Simulation summary

Within vdW-DF2, HfO2 [P42/nmc] (+1.6% uniaxial strain along [100], other dimensions held) is found to have an energy relative to the unstrained cell of 2.882 meV/atom and a uniaxial stress, positive in tension of 4.954 GPa.

Within r2SCAN+D4, Hg4SeTe3 [R3m] ((0001) in-plane biaxial strain of -4.5%) is found to have an energy relative to the unstrained cell of 32.93 meV/atom and a mean in-plane stress, positive in tension of -3.501 GPa.

Within SevenNet-0 (machine-learned potential), HfZr2N3 [C2/m] (ε_[001] = -2%, uniaxial) is found to have an energy relative to the unstrained cell of 3.571 meV/atom and a uniaxial stress, positive in tension of -4.702 GPa.

Within SevenNet-l3i5 (machine-learned potential), InAlP2 [P3m1] (+2% uniaxial strain along [1-100]) is found to have an energy relative to the unstrained cell of 2.786 meV/atom and a uniaxial stress, positive in tension of 1.938 GPa.

InAlNSb [Cm] (+2% biaxial strain in the (010) plane) was studied in PBEsol (remark: doubtful: the k-mesh, or the interpolation on it, may be too coarse), where its energy relative to the unstrained cell equals 3.369 meV/atom and its mean in-plane stress, positive in tension equals 1.299 GPa.

AlB2-type yttrium diboride (ε_[1-100] = -1.5%, uniaxial) was studied in PET-OMAD-S (machine-learned potential), where its energy relative to the unstrained cell equals 2.740 meV/atom and its uniaxial stress, positive in tension equals -4.922 GPa.

Within r2SCAN, Hg2ZnTe3 [C2] ((100) in-plane biaxial strain of +1%) is found to have an energy relative to the unstrained cell of 0.496 meV/atom and a mean in-plane stress, positive in tension of 0.264 GPa.

Within Tersoff (force field), Si11C [Pm] ((001) in-plane biaxial strain of -1%) is found to have an energy relative to the unstrained cell of 2.726 meV/atom and a mean in-plane stress, positive in tension of -2.416 GPa.

4H-germanium ((0001) biaxial strain, ε_∥ = +4.5%, ε_⊥ = 0) was studied in PBE, where its energy relative to the unstrained cell equals 40.53 meV/atom and its mean in-plane stress, positive in tension equals 5.494 GPa.

Al2InGaO6 [P-3m1] (uniaxial strain ∥ [0001]: +2.25%, transverse dimensions constant) was studied in CHGNet 0.3.0 (machine-learned potential), where its energy relative to the unstrained cell equals 5.145 meV/atom and its uniaxial stress, positive in tension equals 6.490 GPa.

Within PBEsol, Rb2Ca2AsSb [P4mm] ((001) in-plane biaxial strain of +1%) is found to have an energy relative to the unstrained cell of 0.725 meV/atom and a mean in-plane stress, positive in tension of 0.338 GPa.

Within PBE, M'-yttrium tantalate ((001) biaxial strain, ε_∥ = -2.4%, ε_⊥ = 0) (remark: doubtful) is found to have an energy relative to the unstrained cell of 15.51 meV/atom.

WSTe [P-6m2] (ε_[11-20] = +3.6%, uniaxial) was studied in LDA (remark: doubtful: it includes the strain energy of another functional's geometry), where its energy relative to the unstrained cell equals 17.26 meV/atom.

half-Heusler NiMnSb (uniaxial strain ∥ [001]: +2.4%, transverse dimensions constant) was studied in CHGNet 0.3.0 (machine-learned potential), where its energy relative to the unstrained cell equals 3.426 meV/atom and its uniaxial stress, positive in tension equals 2.412 GPa.

Within AM05, Cd2ZnS3 [I-4m2] (-3% biaxial strain in the (001) plane) is found to have an energy relative to the unstrained cell of 8.557 meV/atom and a mean in-plane stress, positive in tension of -1.995 GPa.

LuYO3 [P3m1] ((0001) in-plane biaxial strain of +1%) was studied in PBEsol, where its energy relative to the unstrained cell equals 2.304 meV/atom and its mean in-plane stress, positive in tension equals 3.022 GPa.

stannite Cu2HgSiTe4 [I-42m] ((001) in-plane biaxial strain of -1.2%) was studied in PBEsol, where its energy relative to the unstrained cell equals 1.621 meV/atom and its mean in-plane stress, positive in tension equals -0.767 GPa.

Within PBE+D3, AgI [Fm-3m] (+1.6% biaxial strain in the (001) plane) is found to have an energy relative to the unstrained cell of 3.188 meV/atom and a mean in-plane stress, positive in tension of 1.054 GPa.

Within PBE+D3(BJ), Mo2Se3Te [P3m1] ((0001) biaxial strain, ε_∥ = +1.6%, ε_⊥ = 0) is found to have an energy relative to the unstrained cell of 6.411 meV/atom and a mean in-plane stress, positive in tension of 3.140 GPa.

Zr3TiN4 [P4/mmm] ((001) in-plane biaxial strain of +1.5%) was studied in PET-MAD-S 1.6 (machine-learned potential), where its energy relative to the unstrained cell equals 8.555 meV/atom and its mean in-plane stress, positive in tension equals 7.591 GPa.

Within SevenNet-l3i5 (machine-learned potential), BaSrNb2O6 [P4/mmm] ((100) in-plane biaxial strain of +2%) is found to have an energy relative to the unstrained cell of 11.60 meV/atom and a mean in-plane stress, positive in tension of 6.391 GPa.

Zr4Nb2C3N3 [P-3m1] (ε_[11-20] = +3.6%, uniaxial) was studied in PET-OMat-S (machine-learned potential), where its energy relative to the unstrained cell equals 16.78 meV/atom and its uniaxial stress, positive in tension equals 12.14 GPa.

Within non-SCC DFTB (tight binding), beta-tridymite SiO2 [P63/mmc] (-1.2% biaxial strain in the (0001) plane) is found to have an energy relative to the unstrained cell of 4.353 meV/atom and a mean in-plane stress, positive in tension of -3.603 GPa.

Within WC, magnesium tin nitride [P3m1] ((11-20) biaxial strain, ε_∥ = +1.6%, ε_⊥ = 0) is found to have an energy relative to the unstrained cell of 5.763 meV/atom and a mean in-plane stress, positive in tension of 3.931 GPa.